Task: estimate the DFT (LDA) result for LuGa2AlS6 (R3, No. 146).
Answer: formation energy -1.13 eV atom⁻¹

Task: estimate the DFT (r2SCAN) result for C15 ZrZn2.
Answer: formation energy -0.33 eV atom⁻¹
When it is measured, the formation enthalpy is -148 kJ/mol (298 K).

Q: What does r2SCAN+rVV10 give for WReS2Se2 (P3m1, No. 156) (remark: doubtful: it includes the strain energy of another functional's geometry)?
A: The formation energy is -0.51 eV atom⁻¹.

Q: What does DFT (r2SCAN) give for Pd2GeSi (P21/m) (remark: doubtful: it includes the strain energy of another functional's geometry)?
A: The formation energy is -0.47 eV atom⁻¹.